First-principles data

Formula  Symmetry  System  Method  Remark  Result
2H-WS2  P63/mmc  vacancy of W next to interstitial H, 2H polytype, at the measured lattice, charge -1, Cs symmetry, local vibrational mode: the 2nd highest of 3, a bend or wag of H across its bond to S  HSE06 hybrid DFT  the ground state's spin is unsure  harmonic wavenumber 713 cm-1
β-Ga2O3  C2/m  In replacing Ga paired with Mg replacing Ga, charge 0, spin 1/2, on the Ga site with 6 O at a mean 2.00 Å and the Ga site with 6 O at a mean 2.00 Å, about C1 symmetry, nucleus: In with 6 O at 2.08 to 2.20 Å, part of the defect, 4.8 Å from the atom with the most spin  DD-PBE0 on HSE06 geometries  -  quadrupole coupling eQVzz/h of ¹¹⁵In 130 MHz; net spin on the atom (in its Voronoi cell) 0.000 electrons
monoclinic ZrO2  -  Sc replacing Zr paired with interstitial H, charge -1, spin 1/2, about C1 symmetry, nucleus: Zr with 7 O at 2.09 to 2.26 Å, 3.35 Å from the atom with the most spin  PBEsol on HSE06 geometries  hardly checked against measurements for such a metal; this charge is never the stable one; the orbital term is left out, and may be large; the isotropic part lacks core polarization  axial ⁹¹Zr hyperfine coupling b (A∥ = a + 2b) -5.27 MHz
one adsorbed antimony atom at a step with a triangular microfacet (B type) on the (111) surface of gold  -  -  r2SCAN+rVV10  this method missed its lab check on barriers  hopping barrier on the upper terrace 0.134 eV; hopping barrier along the step's foot 0.445 eV; barrier for descending the step by a hop, from its upper edge 0.704 eV; Ehrlich-Schwoebel barrier by a hop (descent saddle less terrace saddle) 0.385 eV; barrier for descending the step by exchange, from its upper edge 0.224 eV; Ehrlich-Schwoebel barrier by exchange (descent saddle less terrace saddle) -0.094 eV